1. H-capped Ge(111) (every first-layer Ge bearing a single H), ordered monolayer of the alkene C6H12 (Ge-H* + R-CH=CH2 → Ge-CH2CH2R*, R = butyl), 4.81 molecules/nm², 2 per cell: optB88-vdW on rev-vdW-DF2 geometries (remark: not checked against measurements) energy of reaction per attached molecule starting from the unfunctionalised substrate and the gas (negative if downhill) -1.77 eV
2. amorphous In-Ga-Zn oxide (In:Ga:Zn = 5:1:3), O atom (neighbours Zn at 1.98 Å (which has 4 O), In at 2.18 Å (5 O), In at 2.23 Å (6 O), In at 2.29 Å (5 O); 2.73 Å from the defect) at an O vacancy with one H 2.4 Å away (charge 0; as H on metal; the missing O was bonded to 2 In, 1 Ga and 1 Zn; the metals nearest to the vacant site are In at 2.0 Å, In at 2.0 Å, In at 2.6 Å, In at 3.3 Å and Ga at 3.5 Å): HSE06 on r²SCAN geometries (remark: a learned potential made the glass; the structure isn't a minimum in HSE06; it may ionize in a larger cell; this form is never the stable one in HSE06) spin-up minus spin-down s-electron count in the atomic PAW sphere 0.013 electrons, on-site p spin magnetisation within the PAW radius 0.050 electrons
3. bare GaN(10-10) surface with no adsorbates, band of the antisymmetric Ga-N stretch of N bonded to three Ga and Hf (mixed with the symmetric Hf-N stretch of N bonded to three Ga and Hf; the highest in wavenumber of 3 such; one mode per cell) at the reacting site after the step HfCl4 → HfCl3* + Cl*, cell area 1.0 nm²: GGA-PBEsol (remark: not checked against measurements; the product may have lower forms) out-of-plane IR intensity per cell 26 km/mol
4. N dangling bond (backed by two Si) with added H near the interface of SiO2 on Si3N4 (model 2), d_int = 5.1 Å (in a-Si3N4, from interface #1): HSE06 hybrid DFT (remark: one site in one model; a lower structure may be missing; not checked against measurements) E_reaction (passivation, H2 reservoir) at E_F = E_midgap of amorphous Si3N4, negative for exothermic -1.50 eV
5. Y- and V-codoped o-ZrO2 (Pca2₁), Y at 9.38% and V at 9.38% of the cation sublattice, stress-free, single Zr26Y3V3O64 special quasirandom structure, lowest-barrier path found without constraints for polarization reversal in 32 formula units: DFT-LDA (remark: not checked against measurements; the polar phase is strongly distorted; the path passes a structure below both polar states) activation barrier for ferroelectric switching 13.6 meV per formula unit
6. low-cristobalite SiO2(101) with 4.9 single silanol groups per square nanometre, reaction O-SiH2I* + H2O → O-SiH2(OH)* + HI (co-reactant's ligand exchange; following O-H* + SiH2I2 → O-SiH2I* + HI; the grafted Si is bonded to one O of the surface), 1.63 nm² surface cell: transition-state theory on ωB97M-V//r²SCAN+rVV10 (remark: r2SCAN+rVV10 missed its lab check on barriers) log10 of the rate constant in s⁻¹ from the adsorbed state at 300 °C 6.5, log10 of the rate constant in s⁻¹ from the adsorbed state at 400 °C 7.3
7. diamond cubic Si (Fd-3m), B on Si's site next to interstitial Ni, charge 0, spin 1/2, about Cs symmetry, nucleus: Si with 4 Si at 2.35 to 2.37 Å, 4.68 Å from the atom with the most spin: PBEsol on HSE06 geometries (remark: another electronic state than HSE06's; the isotropic part lacks core polarization) Si-29 contact hyperfine constant -0.11 MHz, ²⁹Si anisotropic hyperfine parameter b (with A∥ = a + 2b) -1.50 MHz
8. H3O⁺-promoted hydrolysis of the Si–O bond in the Zr silicate model cluster SiF3-OZr(OH)3 in water, associative pathway, 3 additional explicit waters, etchant concentration 1 mol/L: PBE0-D3(BJ)/SMD//B3LYP-D4 (remark: this method missed its lab check; includes the metal's uptake of water; the metal may hold too few waters; forms with a further bridge, which can be much lower, were left out) ΔG_PC relative to isolated reactants (T = 25 °C) -19.1 kJ/mol
9. In-Ga-O in the amorphous phase (In:Ga at. ratio 1:1), Ga atom (bonded to 4 O at 1.82 to 1.87 Å), pristine structure from quench run 7: r2SCAN meta-GGA (remark: such values missed their lab check; a learned potential made the glass) gallium-71 quadrupolar coupling C_Q 12.0 MHz, η (EFG) 0.08
10. the reaction SiCl4* → SiCl3* + Cl* on Co/Si-terminated CoSi(100) precovered with 0.6 iPr-dad per nm², 1.56 nm² cell, iPr-dad: 1,4-diisopropyl-1,4-diazabutadiene: harmonic transition-state theory on RPBE//rev-vdW-DF2 (remark: DFT didn't follow the whole path; may be too fast, as any rise to the separated fragments isn't counted; the reactant is unbound in this method, so this means little) log10 of the forward rate coefficient in s⁻¹ at 200 °C 6.8, log10 of the forward rate coefficient in s⁻¹ at 300 °C 7.8, log10 of the forward rate coefficient in s⁻¹ at 400 °C 8.5
11. gas-phase ion-pair formation e⁻ + Sc(OH)(OEt)2 → Sc(OEt)2⁺ + OH⁻ + e⁻: PBE0-D3(BJ)//ωB97X-D3(BJ) (remark: not checked against measurements) thermochemical threshold at 0 K 9.23 eV
12. wurtzite GaN with Zn on 8.33% of the cation sites and Hf on 8.33% of the cation sites, (0001) film at +2% biaxial strain, one quasi-random Ga40Zn4Hf4N48 cell, single domain: r²SCAN+rVV10 (remark: not checked against measurements) elastic stiffness constant C11 301 GPa, elastic stiffness constant C12 113 GPa, elastic stiffness constant C13 99 GPa, elastic stiffness constant C33 299 GPa, elastic stiffness constant C44 90 GPa